{"formula": "RuAu₃", "sg": "Cmmm, No. 65", "xc": "HSE06 hybrid DFT", "mean density of states in a window of roughly ±0.2 eV centred on EF [states/eV per atom]": 0.289, "avg. Fermi velocity vF [10⁵ m/s]": 6.901, "G_VRH [GPa]": 61.40, "E_Hill [GPa]": 166.0, "ν (Hill average)": 0.352, "vL (polycrystal) [km/s]": 3.922}
{"formula": "PdAl", "sg": "P2₁3, No. 198", "case": "+1.5% shear strain between [110] and [001]", "xc": "MACE-MPA-0 (machine-learned potential)", "remark": "without LO-TO splitting", "highest-frequency Γ mode without LO–TO splitting [cm-1]": 301}
{"formula": "In₂PBi", "sg": "R3m, No. 160", "xc": "DFT-LDA", "formation energy per atom [eV per atom]": 0.00}
{"formula": "K₂Ca₂IBr₅", "sg": "P1, No. 1", "xc": "DFT (PBEsol)", "static k value": 5.9}
{"formula": "CsRbAu₂O₄", "sg": "Amm2, No. 38", "case": "at 3 GPa", "xc": "AM05", "lowest zone-center optical phonon frequency (negative if imaginary) [cm-1]": 50.48}
{"formula": "Pb₄ZnS₅", "sg": "I4, No. 79", "xc": "DFT-LDA", "formation energy per atom [eV per atom]": -0.67}
{"formula": "In₂SnSi₃O₁₁", "sg": "P1, No. 1", "xc": "SevenNet-l3i5+D3(BJ) (machine-learned potential)", "remark": "without LO-TO splitting", "highest-frequency Γ mode without LO–TO splitting [cm-1]": 1082}
{"formula": "Cu₂InGaS₄", "sg": "I-4, No. 82", "xc": "MS0", "formation energy per atom [eV per atom]": -0.54}
{"formula": "Pt₅Au", "sg": "P4/mmm, No. 123", "case": "-2.4% biaxial strain in the (001) plane", "xc": "EAM (force field)", "remark": "without LO-TO splitting", "highest-frequency Γ mode without LO–TO splitting [cm-1]": 147}
{"formula": "Al₃As₂Sb", "sg": "I-4m2, No. 119", "case": "-4.5% biaxial strain in the (001) plane, other dimensions held", "xc": "PET-OMat-S (machine-learned potential)", "E_strain [meV atom⁻¹]": 49.23, "mean in-plane stress (negative in compression) [GPa]": -7.507}
{"formula": "MoZn2Ga", "sg": "P4/mmm", "xc": "vdW-DF2", "lowest zone-center optical phonon frequency (negative if imaginary) [cm-1]": 114.2}
{"formula": "Co₆Zn₃Sn₂Pb", "sg": "Immm, No. 71", "xc": "PBEsol+DMFT", "calculated band gap [eV]": 0.00}